Calculated properties

Cu2 Pb3 Se2 Te3 [R3m, rhombohedral] by r2SCAN -> E_f -0.3 eV/atom
InSn [P4/mmm] by SevenNet-0 (machine-learned potential) -> E_f 0.0 eV/atom
As1 Cu2 Ni2 P1 [P4mm, tetragonal] by HSE06 (remark: doubtful: it includes the strain energy of another functional's geometry) -> E_f -0.2 eV/atom
Ir1 Mo2 Zn1 [P4/mmm, tetragonal] by BEEF-vdW -> E_f 0.0 eV/atom
ZrPd2Mg [P63/mmc] by optB86b-vdW -> E_f -0.6 eV/atom
B2 C2 Sr1 [I4/mcm, tetragonal] by PET-OMAD-S (machine-learned potential) -> E_f -0.3 eV/atom
As1 In3 P1 Sb1 [P3m1, trigonal] by PBEsol -> E_f -0.1 eV/atom
Ag1 Ga2 Sc1 [P4/mmm, tetragonal] by HSE06 -> E_f -0.4 eV/atom